Calculated properties

r2SCAN+rVV10 run on ordered Mg0.5Zn0.5O (Pmc21) finished: formation energy = -2.3 eV per atom
r2SCAN+rVV10 run on calcium boride CaB12 (Fm-3m) finished: modulus of rigidity = 197 GPa, Young's modulus E = 450 GPa
DFT-r2SCAN run on Ag4In intermetallic (I4/m) finished: K0 = 94 GPa
DFT-HSE06 run on Er2Ge2O7 (Fd-3m) (remark: 4f levels left out) finished: computed Eg^dir = 5.51 eV
r2SCAN+U run on sodium bismuth iron oxide NaBi2FeO6 (P21) finished: magnetic moment = 0.0 Bohr magnetons per atom
DFT-r2SCAN run on RbMnGaF6 (P312) (remark: the magnetic order is undecided) finished: magnetic moment = 0.6 Bohr magnetons per atom
HSEsol run on InAsS4 (I-4) finished: computed band gap = 3.0 eV
HSE06+D3 run on Bi3AsTe6 (R3m) finished: magnetic moment = 0.0 Bohr magnetons per atom
DFT-r2SCAN run on MgAl(HPO4)(PO4)·2H2O (P21) finished: mass density = 2.46 g/cm3, energy above the lowest-energy combination of other phases = 8 meV/atom, E_coh per atom = 4.87 eV per atom
DFT-r2SCAN run on strontium calcium lutetium oxide Sr11CaLu24O48 (Imm2) finished: formation energy = -3.6 eV per atom
DFT-r2SCAN run on NdNi2Sn2 intermetallic (P4/nmm) (remark: 4f moments left out) finished: magnetic moment = 0.0 Bohr magnetons per atom
HSE06, as a correction to r2SCAN+rVV10 run on Zn3TeS2 (Cmc21), (100) surface finished: HSE06 ionization potential of the most stable surface = 6.28 eV, E_vac − EC (HSE06) = 3.29 eV